DFT results

When Co3 Fe8 O16 Zn1 (No. 8) is calculated with r²SCAN+U, the density is 5.27 g/cm³ and the energy above competing phases is 3 meV/atom. When Ba3 C1 F7 O3 Sc1 (No. 63) is calculated with r²SCAN+rVV10, the density is 4.77 g/cm³, the energy above competing phases is -1 meV/atom and the cohesive energy is 5.93 eV/atom. When alpha-bismuth niobate is calculated with r²SCAN+rVV10, the density is 7.36 g/cm³, the energy above competing phases is -36 meV/atom and the cohesive energy is 5.81 eV/atom. In the lab, BiNbO4 (phase not stated) shows a density of 7.297 g/cm³ (from XRD lattice parameters). We ran r2SCAN on N3 Sc3 Zr1 (No. 217) and found that its density is 4.77 g/cm³, its energy above competing phases is 50 meV/atom, its cohesive energy is 6.41 eV/atom and its states at Fermi level is 0.35 per eV per atom. We ran r²SCAN+rVV10 on Cd1 Pr1 Rb1 Te3 (No. 63) and found that its density is 5.43 g/cm³ and its energy above competing phases is -1 meV/atom. When In24 O72 Rh1 Si23 (No. 5) is calculated with r2SCAN, the density is 4.79 g/cm³, the energy above competing phases is 124 meV/atom and the cohesive energy is 5.44 eV/atom. We ran r2SCAN on PrNi2Si2 (I4/mmm) and found that its density is 6.59 g/cm³, its energy above competing phases is -40 meV/atom and its states at Fermi level is 0.62 per eV per atom. When Cu1 Lu1 O2 (No. 166) is calculated with r2SCAN, the density is 7.76 g/cm³, the energy above competing phases is 31 meV/atom and the cohesive energy is 6.05 eV/atom. When Ag1 Al1 Cd1 Te3 (No. 8) is calculated with r2SCAN, the density is 5.41 g/cm³, the energy above competing phases is 19 meV/atom and the cohesive energy is 2.85 eV/atom. We ran r²SCAN+rVV10 on Ge1 Te4 Y2 (No. 227) and found that its density is 5.09 g/cm³, its energy above competing phases is 101 meV/atom and its cohesive energy is 4.36 eV/atom. When TiReSi (P-62m) is calculated with r2SCAN, the density is 10.18 g/cm³, the energy above competing phases is -221 meV/atom, the cohesive energy is 6.37 eV/atom and the states at Fermi level is 0.21 per eV per atom. When BaIn2P2 (P21/m) is calculated with r2SCAN, the density is 5.13 g/cm³, the energy above competing phases is -16 meV/atom and the cohesive energy is 3.49 eV/atom.